Simulation summary

The (10-10) surface of YCoGa in P-62m (17.9 Å film) was studied in PBEsol, where its work function equals 3.13 eV. The (010) surface of ZrCoGe in Pnma (7.8 Å film) was studied in r2SCAN, where its work function equals 4.27 eV. Within PBEsol, a slab model of the (0001) surface of Co (thickness ≈ 10 Å) is found to have a work function of 5.12 eV. A slab model of the (001) surface of TiPSe (film thickness ~12 Å, plane indexed on the ordered lattice, Te replacing the outermost Se atoms) was studied in PBEsol, where its work function equals 4.83 eV.